First-principles data

When an O atom (bonded to 1 In, 1 Ga and 2 Zn; 3.27 Å from the defect) at interstitial H (charge +1; as a hydroxyl; nearest metals Ga at 2.5 Å, Ga at 2.5 Å, Zn at 2.9 Å, In at 3.0 Å and In at 4.0 Å) in non-crystalline In–Ga–Zn oxide with [In]:[Ga]:[Zn] = 1:2:1 is calculated with DFT (r2SCAN) (remark: such values missed their lab check; a learned potential made the glass; includes a lasting rearrangement of the glass), the electric quadrupole coupling constant C_Q of the O-17 nucleus is 1.35 MHz and the EFG tensor asymmetry is 0.18.

When the reaction AlCl3(g) → AlCl2* + Cl* (dissociative adsorption; the two halves go to the two atoms of one dimer) at whichever two nearby dimer atoms give the lowest path (bare Si and bare Si) on clean Si(001)-(2×1) surface (periodic cell with a 2.36 nm² cross section) is calculated with HSE06-D3(BJ)//r2SCAN+rVV10 (remark: not checked against measurements), the energy change on reactant adsorption (adsorbed minus separated) is -2.34 eV, the reaction energy ΔE (separated reactants → product) is -2.16 eV and the reaction energy referenced to the separated reactants, for the most favorable site found is -2.45 eV.

We ran PBEsol on rescaled r2SCAN geometries on the Rh_Cu-N_i pair in Cu (Fm-3m, No. 225) (supercell, N_sites = 108) (remark: not checked against measurements) and found that its E_bind for the most energetically favourable geometry found (positive if bound) is 0.160 eV.

When gaseous Ni(OH)(dmap)⁻ (doublet, anion of: (1-dimethylamino-2-propoxo)(hydroxo)nickel) is calculated with ωB97X-D3(BJ), the net atomic charge of nickel in the Hirshfeld scheme is -0.04 e, the Hirshfeld charge of the hydroxo ligand is -0.46 e, the Hirshfeld charge on the 1-dimethylamino-2-propoxo ligand is -0.51 e, the integrated spin density on the Ni atom (Hirshfeld partitioning) is 0.94, the integrated spin density on the OH ligand (Hirshfeld partitioning) is 0.02 and the Hirshfeld spin population on the 1-dimethylamino-2-propoxo ligand is 0.04.

When the reaction Si* + 4 HCOOH(g) → Si vacancy holding 4 H + Si(HCOO)4(g) at a top Si atom (originally bonded to 4 O) on amorphous SiO2 with 1.4 free OH per nm² (lateral cell area of 1.45 nm²) is calculated with r2SCAN+rVV10 (remark: this method missed its lab check on which materials etch; a state may be metastable; another Si also takes a fifth neighbour, which the equation doesn't show; one patch of a glass that a learned potential made; the site is in a strained three-membered ring; the surface is metastable, as it has a lower form), the overall ΔE per removed atom is -1.62 eV.

When Ga_Si point defect close to the interface of amorphous SiO2 on amorphous InGaZnO4 (interface 1, depth 1.3 Å into a-SiO2, 4 oxygen neighbors) is calculated with hybrid DFT (HSE06) (remark: one site in one model), the net spin moment, q = 0 is 1 μB, the nearest-neighbor distance of the Ga atom, to O, charge state 0 is 1.770 angstrom, the IAO-based partial atomic charge on Ga at total charge 0 is 1.14 e and the maximum Hirshfeld spin moment on a single atom (O), charge state 0 is 0.53 μB.

When Be on Ga's site next to interstitial H in β-Ga2O3 (C2/m) (charge +1, spin 1/2, on the Ga site with 4 O at a mean 1.84 Å, about C1 symmetry, nucleus: Ga with 4 O at 1.83 to 1.87 Å, 3.23 Å from the atom with the most spin) is calculated with PBEsol on HSE06 geometries, the nuclear quadrupole coupling constant (NQCC) of gallium-69 is 20.6 MHz and the ∫(ρ↑ − ρ↓) dV over the atom's Voronoi cell is -0.002 electrons.

When an O atom (bonded to 2 Ga and 1 Zn; to 1 Ga and 2 Zn without the defect; 3.83 Å from the defect) at an O vacancy (charge +2; the missing O was bonded to 2 Ga and 1 Zn; nearest metals Ga at 2.0 Å, Ga at 2.1 Å, Zn at 2.1 Å, Ga at 2.2 Å and Ga at 3.2 Å) in amorphous Ga-Zn-O with Ga:Zn = 1:1 is calculated with DFT (r2SCAN) (remark: such values missed their lab check; a learned potential made the glass; includes a lasting rearrangement of the glass), the electric quadrupole coupling constant C_Q of the O-17 nucleus is 5.82 MHz and the EFG tensor asymmetry is 0.33.

We ran LAK on r2SCAN geometries on an O atom (neighbours Zn at 1.90 Å (which has 4 O), Zn at 1.95 Å (4 O), In at 2.00 Å (4 O); 2.76 Å from the defect) at an O vacancy holding one H (charge 0; as H on metal; the missing O was bonded to 3 In; nearest metals In at 2.0 Å, In at 2.0 Å, In at 2.3 Å, Zn at 2.8 Å and Zn at 3.0 Å) in non-crystalline In–Ga–Zn oxide with [In]:[Ga]:[Zn] = 4:2:3 (remark: a learned potential made the glass; it may ionize in a larger cell; this form is never the stable one in HSE06) and found that its s-orbital spin population in the atom's PAW sphere is 0.004 electrons and its p contribution to the atom's net spin in its projector augmented-wave (PAW) sphere is 0.071 electrons.

When a Bi atom occupying a Si lattice site in beta-Si3N4 (charge state -1, off-site Bi (interstitial–vacancy-like), free-carrier scattering neglected, defect concentration 1×10²⁰ cm⁻³) is calculated with PBEsol (partly with r2SCAN force constants) + T-matrix and Boltzmann transport (remark: the same calculation in r2SCAN missed its lab check on dopants that give free carriers; the defect's scattering is probably a little low; this method makes the pure crystal's conductivity far too high), the mean phonon scattering rate at 2 THz due solely to defect-induced IFC changes is 2.0 ns⁻¹, the mean phonon scattering rate at 3 THz due solely to defect-induced IFC changes is 23 ns⁻¹, the mean phonon scattering rate at 4 THz due solely to defect-induced IFC changes is 26 ns⁻¹, the mean phonon scattering rate at 6 THz due solely to defect-induced IFC changes is 170 ns⁻¹, the mean phonon scattering rate at 8 THz due solely to defect-induced IFC changes is 200 ns⁻¹ and the mean phonon scattering rate at 12 THz due solely to defect-induced IFC changes is 170 ns⁻¹.

We ran ωB97M-V/SMD//B3LYP-D4 on the first intermediate in the aqueous cleavage of the Si-O bond of Si(OSiH3)3-OH (a cluster model of SiO2) by water (helped by H2PO4⁻) (3 further explicit waters, etchant at 1 mol/L, associative path; at this point: adduct) and found that its Si–O(leaving group) Wiberg bond index is 0.66, its IAO charge on the central Si atom is 1.87 e and its q_IAO(leaving O) is -0.84 e.

When an In atom (bonded to 6 O at 2.07 to 2.53 Å) in non-crystalline In–Ga–Zn oxide with [In]:[Ga]:[Zn] = 10:1:1 (defect-free, melt-quenched sample 7) is calculated with DFT (r2SCAN) (remark: such values missed their lab check, which had only other elements; a learned potential made the glass; the sign means little, as η is near 1), the ¹¹⁵In NMR quadrupolar coupling parameter C_Q is -298 MHz and the EFG tensor asymmetry is 0.90.

We ran r2SCAN+rVV10 on diamond(111), with one H on each top C atom, after adsorbing 1.1 O per nm² (lateral cell area of 0.88 nm²) and found that its mean q_Bader(O) for added O bonded to 1 C and 1 H is -1.12 e, its ⟨d_O–C⟩ for added O with 1 C and 1 H neighbors is 1.436 angstrom and its avg. O–H bond length, added O coordinated by 1 C and 1 H atoms is 0.962 angstrom.

When a Sb atom occupying a La lattice site in hexagonal La2O3 (charge -1, spin 1/2, about Cs symmetry, nucleus: O with 1 Sb at 2.04 Å and 3 La at 2.44 to 2.46 Å, 2.04 Å from the atom with the most spin) is calculated with hybrid DFT (HSE06) (remark: this charge is never the stable one), the ¹⁷O Fermi contact term is -8.25 MHz, the anisotropic ¹⁷O hyperfine coupling constant b (A∥ = a + 2b) is -6.93 MHz, the ¹⁷O CQ is -4.28 MHz, the asymmetry parameter of the electric-field-gradient (EFG) tensor is 0.04, the ∫(ρ↑ − ρ↓) dV over the atom's Voronoi cell is 0.051 electrons and the s-orbital spin population in the atom's PAW sphere is 0.001 electrons.

When the second intermediate in the aqueous cleavage of the Si-N bond of Si(CH3)2(NH2)-NHSiH3 (a cluster model of SiCN) by HF with H3PO4 (3 further explicit waters, etchant at 1 mol/L, its parts already together, associative path; at this point: adduct) is calculated with B3LYP-D4/C-PCM, the interatomic distance r(Si-N) for the bond to the departing group is 2.004 angstrom, the new Si–F bond length is 1.676 angstrom and the angle subtended at the central atom by the added group and the leaving group is 84 °.

When Ni(Me-amd)2 adsorbed on Ni/Si-terminated NiSi(111) precovered with 2.6 H per nm² (1.54 nm² cell, Me-amd: N,N'-dimethylacetamidinate) is calculated with rev-vdW-DF2, the shortest Ni-Si distance (adsorbate Ni, surface Si) is 2.18 angstrom, the shortest bond from adsorbate Ni to surface Ni is 2.75 angstrom, the shortest N-Si distance (adsorbate N, surface Si) is 1.81 angstrom, the maximum Ni–N bond distance in the adsorbate is 1.98 angstrom, the maximum C–N bond distance in the adsorbate is 1.47 angstrom and the longest intra-adsorbate C-C bond length is 1.51 angstrom.